Calculated properties

rev-vdW-DF2//r2SCAN+rVV10 predicts that an inhibitor layer of aniline (bound by aniline + F* → C6H6N* + HF) on a-SiO2 with 4.1 F/nm² (supercell area of 1.45 nm²) (remark: r2SCAN+rVV10 missed its lab check on layers' densities and losses; one patch of a glass that a learned potential made; the full layer is unfavourable at 200 °C and 100 Pa; the slab has a lower form; this layer may not form) has a ΔE per molecule added, θ = 2.8 → 3.4 nm⁻² of 0.46 eV and a ΔE per molecule added, θ = 3.4 → 4.1 nm⁻² of 1.10 eV.
BEEF-vdW on rev-vdW-DF2 geometries gives an ordered monolayer of the phosphonic acid C18H39O3P (R-PO(OH)2 → RPO3* + H2, R = octadecyl) on bare Cu(111) (remark: not checked against measurements; a small difference, which magnifies errors) a reaction energy ΔEr per molecule inserted into the monolayer (from 3.64 to 4.55 molecules/nm², negative if downhill) of -2.8 eV.
rev-vdW-DF2//r2SCAN+rVV10 predicts that an inhibitor layer of pivalic acid (bound by tBuCOOH → C5H9O2* + ½ H2) on clean Ru(0001) (supercell area of 1.57 nm²) (remark: r2SCAN+rVV10 missed its lab check on layers' densities and losses) has a ΔE per molecule added, θ = 3.8 → 4.4 nm⁻² of 0.35 eV.
BEEF-vdW on rev-vdW-DF2 geometries predicts that an ordered monolayer of the thiol C12H26S (R-SH → RS* + H*, R = dodecyl, H* on a surface anion) on bare (0001) surface of α-Al2O3 (remark: not checked against measurements; a small difference, which magnifies errors) has a reaction energy ΔEr per molecule inserted into the monolayer (from 2.56 to 3.41 molecules/nm², negative if downhill) of -2.0 eV and a reaction energy ΔEr per molecule inserted into the monolayer (from 3.41 to 5.11 molecules/nm², negative if downhill) of -1.3 eV.